Calculations on a freestanding nanowire (growth direction [001], diameter 0.43 nm) of orthorhombic PdSi (space group Pnma) (Pd3Si3 per period, 6 atoms in total) with RPBE on rescaled r2SCAN geometries (remark: partly reconstructed from the ideal cut) yield a theoretical Eg of 0.58 eV. Measurements on undoped PdSi (B31, Pnma) find a band gap of 0 eV (a metal, no gap). With r²SCAN, we obtain for cubic SrF2 (space group Fm-3m) (fluorite structure, (001)[110] shear, other stress components relaxed) (remark: on a k-mesh that may miss the band edges; past the first instability in r2SCAN) a theoretical band gap at 24.5% shear strain of 7.44 eV, a theoretical band gap at 28% shear strain of 7.38 eV and a theoretical band gap at 31.5% shear strain of 7.31 eV. With r²SCAN, we obtain for cleavage along the (100) plane of cubic BN (space group F-43m) (split across an interplanar gap of 0.90 Å, exposing boron on one face and nitrogen on the opposite face) (remark: on a k-mesh that may miss the band edges) a theoretical band gap at a rigid opening of 0.15 Å of 4.36 eV, a theoretical band gap at a rigid opening of 0.3 Å of 3.06 eV, a theoretical band gap at a rigid opening of 0.45 Å of 1.35 eV, a theoretical band gap at a rigid opening of 0.55 Å of 0.24 eV, a theoretical band gap at a rigid opening of 0.6 Å of 0.00 eV and a theoretical band gap at a rigid opening of 0.8 Å of 0.00 eV. Calculations on CdS (space group P63mc) (wurtzite structure, in shear on (10-10) along [-12-10], other stresses relaxed) with HSE06 on r2SCAN geometries (remark: on a coarse k-mesh that may miss the band edges) yield an energy gap Eg at the strain of maximum r2SCAN stress of 1.88 eV. With r²SCAN, we obtain for tetragonal BaTiO3 (space group P4mm) (tetragonal perovskite, shear loading on (010) toward [101] with all other stresses fully relaxed) (remark: in r2SCAN the structure is unstable, or nearly so, even before it's strained; on a k-mesh that may miss the band edges) a theoretical band gap at 0% shear strain of 2.22 eV and a theoretical band gap at 1.4% shear strain of 2.68 eV. With HSE06 on r2SCAN geometries, we obtain for cubic CdSe (space group F-43m) (tensile axis ∥ [111], all other σij = 0) (remark: on a coarse k-mesh that may miss the band edges) an energy gap Eg at the strain of maximum r2SCAN stress of 0.81 eV. Calculations on hexagonal InP (space group P63mc) (wurtzite phase, under uniaxial tensile stress in the [0001] direction) with r²SCAN (remark: on a coarse k-mesh that may miss the band edges) yield an energy gap Eg at the strain of maximum r2SCAN stress of 0.00 eV. Calculations on cubic InAs (space group F-43m) (shear plane (111), shear direction [11-2], remaining stresses zero) with HSE06 on r2SCAN geometries (remark: on a coarse k-mesh that may miss the band edges) yield an energy gap Eg at the strain of maximum r2SCAN stress of 0.35 eV. Calculations on cleavage along the (101) plane of tetragonal SnO2 (space group P42/mnm) (rutile structure, cleaved between atomic layers 1.03 Å apart, both surfaces O-terminated) with r²SCAN (remark: on a k-mesh that may miss the band edges) yield a theoretical energy gap Eg after rigid separation to a large distance of 0.62 eV. With r²SCAN, we obtain for cleavage along the (0001) plane of hexagonal SiC (space group P63mc) (6H polytype, cleaved between atomic layers 1.89 Å apart, giving one Si-terminated and one C-terminated surface) (remark: on a k-mesh that may miss the band edges) a theoretical band gap at a rigid opening of 0.15 Å of 2.14 eV, a theoretical band gap at a rigid opening of 0.3 Å of 1.77 eV, a theoretical band gap at a rigid opening of 0.45 Å of 1.43 eV, a theoretical band gap at a rigid opening of 0.52 Å of 1.30 eV, a theoretical band gap at a rigid opening of 0.6 Å of 1.17 eV and a theoretical band gap at a rigid opening of 0.8 Å of 0.91 eV. Calculations on cubic AlN (space group F-43m) (tensile axis ∥ [110], all other σij = 0) with r²SCAN (remark: on a k-mesh that may miss the band edges) yield a theoretical E_gap (tensile strain = 12.5%) of 3.11 eV, a theoretical E_gap (tensile strain = 15%) of 3.01 eV, a theoretical E_gap (tensile strain = 17.5%) of 2.94 eV, a theoretical E_gap (tensile strain = 18.6%) of 2.92 eV and a theoretical E_gap (tensile strain = 20%) of 2.91 eV.